Simulation summary

monoclinic thallium copper bromide TlCuBr5 in C2/c was studied in r2SCAN+rVV10 shifted to the HSE06 gap, where its real part of the complex refractive index at 589 nm equals 2.29.
Within r2SCAN, orthorhombic I1 Mn1 O2 Sr1 in Cmcm is found to have a molecular-field ordering temperature of 209 K, an asymptotic Curie temperature of -225 K, a magnon energy bandwidth of 27 meV and a maximum magnon propagation speed of 11 km/s.
Within r2SCAN, orthorhombic Mg-Pd-In compound Mg2Pd2In in Immm is found to have a daylight transmission at 10 nm thickness of 41 %.
rhombohedral Y-Co compound Y2Co7 in R-3m was studied in r2SCAN, where its electronic density of states at the Fermi level N(EF) equals 0.73 per eV per atom.
Within r2SCAN+SOC, Cs3MnBr5 in I4/mcm is found to have a Mn orbital magnetic moment (spin quantization axis along c) of 0.013 μ_B and a μ_orb of Mn (spins ∥ a) of 0.014 μ_B.
Within r2SCAN+rVV10, the 197Au Mössbauer spectrum of Rh3Au2Bi8 in Cmmm is found to have a nuclear quadrupole splitting of Au of 0.38 mm/s, a Vzz at the Au nucleus of 3.54 ×10²¹ V/m² and a gold electric field gradient (EFG) asymmetry parameter of 0.20.
Within r2SCAN, trigonal vanadium iron antimonide VFeSb in P-3m1 is found to have a free-carrier plasma frequency of 2.06 eV, a square root of the mean-square Fermi velocity of 3.08 ×10⁵ m/s, an electrical resistivity times electron MFP of 36.5 ×10⁻¹⁶ Ω m², a smallest principal plasma frequency of 2.02 eV, a maximum plasma energy ħω_p of 2.08 eV and a ρ0λ along the best axis of 35.7 ×10⁻¹⁶ Ω m².
Within r2SCAN, the 193Ir Mössbauer spectrum of EuIr4B4 in P42/n is found to have a nuclear quadrupole splitting of Ir of -1.92 mm/s, a Vzz at the Ir nucleus of -11.2 ×10²¹ V/m² and an iridium electric field gradient (EFG) asymmetry parameter of 0.83.
Within r2SCAN, the Mössbauer signal from 197Au nuclei in orthorhombic Mg-Au-Ga compound Mg3Au2Ga in Immm is found to have a nuclear quadrupole splitting of Au of -0.46 mm/s, a Vzz at the Au nucleus of -4.13 ×10²¹ V/m² and a gold electric field gradient (EFG) asymmetry parameter of 0.54.
monoclinic Au1 O8 Rh1 S2 in C2/m was studied in r2SCAN, where its Vzz at the Au nucleus equals -21.1 ×10²¹ V/m², its gold electric field gradient (EFG) asymmetry parameter equals 0.36, its modulus of the gold nuclear quadrupole coupling e²Qq/h equals 280 MHz and its highest Au NQR frequency equals 143 MHz.
orthorhombic Cu1 F1 O2 in C2221 was studied in r2SCAN+rVV10, where its daylight transmission at 10 nm thickness equals 46 %.
1T-PtTe2(0001) on top of rhombohedral Ti2O3(0001) was studied in r2SCAN+rVV10, where its contact potential difference equals 0.52 eV.
rhombohedral Hf4 O24 P6 Sr1 in R-3 (calculated at 300 K) was studied in r2SCAN, where its phonon thermal conductivity equals 1.3 W/(m·K), its κL (isotopically pure) equals 1.3 W/(m·K), its κ_lat (grain size 100 nm) equals 1.1 W/(m·K), its lattice thermal diffusivity equals 0.67 mm²/s and its anharmonic phonon line width in % of frequency (heat-capacity-weighted average) equals 3.1.
Fm-3m PbS(111) on P-3m1 La2O2S(0001) was studied in r2SCAN+rVV10 with HSE06 band edges (remark: this method missed its lab check), where its CBO (PbS − La2O2S) equals -2.06 eV.
Within r2SCAN, rhombohedral magnesium aluminum vanadium oxide Mg2AlVO6 in R3 is found to have a m* (hole polaron) of 5.5 m_0.
Within r2SCAN+SOC, holes in monoclinic Ge5 Se1 Te4 in C2/m (remark: The undoped crystal's own electrons and holes change the coefficient by 10 μV/K or more up to 10¹⁸ per cm³ at 300 K, up to 10¹⁹ at 600 K and up to 10²⁰ at 900 K, and the second set's often at heavier doping and lower temperature too. Those values hang on the gap, and on giving electrons and holes the same relaxation time. r2SCAN usually makes a gap too narrow. HSE06 gives these bands a gap of 0.27 eV) is found to have a thermoelectric power (TEP) at 300 K with doping of 1e+20 per cubic centimetre of 85 μV/K.
Within r2SCAN, tetragonal titanium vanadium antimonide TiVSb in I4/mmm is found to have an energy of the most stable non-altermagnetic spin configuration with respect to the most stable altermagnetic one of 6.1 meV per magnetic atom.
monoclinic calcium tin ruthenium oxide Ca2SnRuO6 in P21/c was studied in r2SCAN shifted to the HSE06 gap, where its direct-transition absorption coefficient α(589 nm) equals 12 per μm.
monoclinic thallium barium iron chloride TlBaFe2Cl8 in C2/m was studied in HSE06, where its largest sphere-integrated Fe moment magnitude equals 4.06 μ_B and its largest sphere-integrated Cl moment magnitude equals 0.20 μ_B.
Within r2SCAN+rVV10, Sb26Se74 glass is found to have a high-frequency dielectric constant of 9.29 and a relative permittivity εr (static) of 17.1.
The Sr_i defect in tetragonal F2 Sr2 Te1 in I4/mmm (at the defect's most favorable μ limit) was studied in r2SCAN with HSE06 band edges (remark: further charges may be stable), where its formation energy at the VBM for charge state +2 equals 0.99 eV.
Within r2SCAN, As13Te87 glass is found to have a DC dielectric constant of 25.596.
hexagonal Y-Mn-Ir compound Y2MnIr3 in P63/mmc was studied in r2SCAN+SOC, where its Y orbital magnetic moment (spin quantization axis along c) equals -0.005 μ_B, its Mn orbital magnetic moment (spin quantization axis along c) equals 0.018 μ_B, its Ir orbital magnetic moment (spin quantization axis along c) equals -0.010 μ_B, its orbital magnetic moment of yttrium with spins along [120] equals -0.007 μ_B and its orbital magnetic moment of iridium with spins along [120] equals -0.009 μ_B.
Within GW (G0W0@HSE06), tetragonal copper cadmium tin telluride Cu2CdSnTe4 in I-42m is found to have a calculated min. direct gap of 0.89 eV.